Calculated properties

Crystal	Space group	System	Method	Maximum host-atom displacement Δr_max [Å]
delafossite CuInO₂	#166	neutral native In interstitial (Inᵢ), 28-site supercell	GGA-PBEsol	0.674
HfWO₄	#123	neutral Cu interstitial (Cuᵢ), 24-site supercell	GGA-PBE	0.163
NaLiNb₂O₆	#146	neutral native Na interstitial (Naᵢ), 40-site supercell	GGA-PBE	0.544
Ni₃TeO₆	#146	neutral native O interstitial (Oᵢ), 40-site supercell	GGA-PBEsol	0.729
ZnGePAs	#160	neutral F interstitial (Fᵢ), 28-site supercell	GGA-PBEsol	0.205
AlSi₂TaO₈	#119	neutral native O interstitial (Oᵢ), 24-site supercell	DFT-LDA	0.498
MoSeTe	#187	neutral Cu interstitial (Cuᵢ), 24-site supercell	rVV10	0.224
CoZnO3	R-3	neutral O interstitial, 40-atom cell	GGA-PBE	0.860
BaTiO₃	#6	neutral native O interstitial (Oᵢ), (001)-oriented, in-plane biaxial strain of -1%, supercell size 30 atoms	GGA-PBEsol	0.736
Al₅GaNP₂As₃	#8	neutral native Ga interstitial (Gaᵢ), 36-site supercell	r²SCAN	0.751
stannite-type Cu₂FeSnSe₄	-	neutral C interstitial (Cᵢ), 32-site supercell	r²SCAN	0.963
GeSi₃	#12	neutral H interstitial (Hᵢ), 32-site supercell	DFT-LDA	0.446